TiGe2N4 in P63/mmc by DFT-r2SCAN => crystallographic density Dx 5.13 g cm⁻³, decomposition energy ΔEd (compound minus competing phases) 140 meV/atom, cohesive energy 5.05 eV/atom
K2CrMnH7 in Pca21 by DFT-r2SCAN => crystallographic density Dx 2.07 g cm⁻³, decomposition energy ΔEd (compound minus competing phases) 24 meV/atom, cohesive energy 2.43 eV/atom
GeSbSe in Pnna by r²SCAN+rVV10 => crystallographic density Dx 5.10 g cm⁻³, decomposition energy ΔEd (compound minus competing phases) 14 meV/atom, cohesive energy 3.33 eV/atom
LaYIrO5 in C2/m, no spin by DFT-r2SCAN => crystallographic density Dx 7.53 g cm⁻³, cohesive energy 6.31 eV/atom, density of states at the Fermi level 0.693 per eV per atom